DFT results

| crystal | symmetry | case | theory | remark | result |
|---|---|---|---|---|---|
| HfZrTa4Al2C8 | P1 | - | MACE-MPA-0 (machine-learned potential) | - | bulk modulus K 285 GPa |
| ZnBeS₂ | Pna2₁, No. 33 | neutral vacant beryllium site, 32-atom supercell, elemental reference states | DFT (r2SCAN) | - | E_form 5.1 eV |
| NiBiSe | - | (001) film, about 9 Å thick | DFT (LDA) | - | density of electronic states g(E) within roughly 0.2 eV on either side of the Fermi level 0.513 states/eV per atom |
| NiPt₅Fe₆ (001) surface | Immm, No. 71 | 5.6 Å slab | DFT (r2SCAN) | - | surface formation energy 2.2 J/m² |
| IrFe₂ (001) surface | C2/m, No. 12 | 11.7 Å slab | DFT (PBEsol) | - | magnetic moment per atom 1.7 Bohr magnetons per atom |
| La₄Sr | I4/mmm, No. 139 | - | PET-OMat-S (machine-learned potential) | - | elastic constant C44 13.86 GPa; ν (Hill average) 0.275; speed of sound (longitudinal, polycrystalline) 2.465 km/s; polycrystalline transverse sound velocity 1.373 km/s; θD from elastic constants 133.2 K |
| InZr₄C₂Se | P6̄m2, No. 187 | neutral vacant zirconium site (site 2 of 2), calculated in a cell of 32 atoms | HSEsol+SOC | - | density of electronic states g(E) within roughly 0.4 eV on either side of the Fermi level 0.283 states/eV per atom |
| Ba₂PoMnO₆ | Fm3̄m, No. 225 | - | DFT (PBEsol) | not the ground state | mh* (harmonic average over directions) 0.274 m_e; shear modulus (VRH average) 81.38 GPa; VRH Young's modulus 206.9 GPa; elastic constant C11 284.3 GPa; elastic constant C12 84.01 GPa; elastic constant C44 70.82 GPa |